The 121Sb Mössbauer effect in SrLaMnSbO6 [Pc] was studied in r2SCAN, where its isomer shift against InSb (Sb) equals 7.60 mm/s, its quadrupole coupling (Sb) equals -0.46 mm/s, its field gradient Vzz (Sb) equals 1.04 ×10²¹ V/m² and its field gradient's asymmetry (Sb) equals 0.90. Within r2SCAN, the 121Sb Mössbauer effect in YPt7Sb2P2 [I4/mmm] is found to have an isomer shift against InSb (Sb) of -1.30 mm/s, a quadrupole coupling (Sb) of 6.77 mm/s, a field gradient Vzz (Sb) of -15.4 ×10²¹ V/m² and a field gradient's asymmetry (Sb) of 0.00. Within r2SCAN+rVV10, the 121Sb Mössbauer effect in RhSbS4 [C2/m] is found to have an isomer shift against InSb (Sb) of 0.82 mm/s, a quadrupole coupling (Sb) of 4.14 mm/s, a field gradient Vzz (Sb) of -9.43 ×10²¹ V/m² and a field gradient's asymmetry (Sb) of 0.36. The 121Sb Mössbauer effect in Ca2Pd6Sb [C2/m] was studied in r2SCAN, where its isomer shift against InSb (Sb) equals 2.10 mm/s, its quadrupole coupling (Sb) equals 5.43 mm/s, its field gradient Vzz (Sb) equals -12.4 ×10²¹ V/m² and its field gradient's asymmetry (Sb) equals 0.43. The 121Sb Mössbauer spectrum of Pd7SbP2 [I4/mmm] was studied in r2SCAN, where its isomer shift against InSb (Sb) equals 0.55 mm/s, its quadrupole coupling (Sb) equals -2.46 mm/s, its field gradient Vzz (Sb) equals 5.61 ×10²¹ V/m² and its field gradient's asymmetry (Sb) equals 0.00. The 121Sb Mössbauer spectrum of Ti6InSb [Pm-3] was studied in r2SCAN, where its isomer shift against InSb (Sb) equals 2.76 mm/s and its quadrupole coupling (Sb) equals 0.00 mm/s. Within r2SCAN+rVV10, the 121Sb Mössbauer spectrum of SbH4PO4F6 [C2/c] is found to have an isomer shift against InSb (Sb) of 10.07 mm/s, a quadrupole coupling (Sb) of -1.69 mm/s, a field gradient Vzz (Sb) of 3.86 ×10²¹ V/m² and a field gradient's asymmetry (Sb) of 0.17. Within r2SCAN, the 121Sb Mössbauer effect in BaRh4Sb2O12 [I4/m] is found to have an isomer shift against InSb (Sb) of 5.76 mm/s, a quadrupole coupling (Sb) of -3.08 mm/s, a field gradient Vzz (Sb) of 7.03 ×10²¹ V/m² and a field gradient's asymmetry (Sb) of 0.21. Within r2SCAN, the 121Sb Mössbauer effect in Ta3SbS8 [P63mc] is found to have an isomer shift against InSb (Sb) of -6.71 mm/s, a quadrupole coupling (Sb) of 1.40 mm/s, a field gradient Vzz (Sb) of -3.20 ×10²¹ V/m² and a field gradient's asymmetry (Sb) of 0.00. Within r2SCAN, the 121Sb Mössbauer effect in Mg2Sb [I4/mmm] is found to have an isomer shift against InSb (Sb) of 0.77 mm/s, a quadrupole coupling (Sb) of 1.74 mm/s, a field gradient Vzz (Sb) of -3.97 ×10²¹ V/m² and a field gradient's asymmetry (Sb) of 0.00. Within r2SCAN, the 121Sb Mössbauer effect in Ni6SbTe2 [I4mm] is found to have an isomer shift against InSb (Sb) of 3.46 mm/s, a quadrupole coupling (Sb) of 1.03 mm/s, a field gradient Vzz (Sb) of -2.34 ×10²¹ V/m² and a field gradient's asymmetry (Sb) of 0.00. Within r2SCAN, the 121Sb Mössbauer spectrum of PdSbO4 [Pnc2] is found to have an isomer shift against InSb (Sb) of 7.55 mm/s, a quadrupole coupling (Sb) of 1.13 mm/s, a field gradient Vzz (Sb) of -2.57 ×10²¹ V/m² and a field gradient's asymmetry (Sb) of 0.42. Within r2SCAN+rVV10, the 121Sb Mössbauer effect in Na4SbI [I41/amd] is found to have an isomer shift against InSb (Sb) of 1.39 mm/s, a quadrupole coupling (Sb) of 1.22 mm/s, a field gradient Vzz (Sb) of -2.79 ×10²¹ V/m² and a field gradient's asymmetry (Sb) of 0.00. The 121Sb Mössbauer effect in Ba2PuSbO6 [C2/m] was studied in r2SCAN, where its isomer shift against InSb (Sb) equals 7.84 mm/s, its quadrupole coupling (Sb) equals 0.64 mm/s, its field gradient Vzz (Sb) equals -1.46 ×10²¹ V/m² and its field gradient's asymmetry (Sb) equals 0.24. The 121Sb Mössbauer spectrum of Sr2Ir4Sn3Sb [P-4m2] was studied in r2SCAN, where its isomer shift against InSb (Sb) equals 1.82 mm/s, its quadrupole coupling (Sb) equals 4.79 mm/s, its field gradient Vzz (Sb) equals -10.9 ×10²¹ V/m² and its field gradient's asymmetry (Sb) equals 0.00. The 121Sb Mössbauer effect in Y3BiSb2 [P-3m1] was studied in r2SCAN+rVV10, where its isomer shift against InSb (Sb) equals 1.49 mm/s, its quadrupole coupling (Sb) equals 0.12 mm/s, its field gradient Vzz (Sb) equals -0.27 ×10²¹ V/m² and its field gradient's asymmetry (Sb) equals 0.00.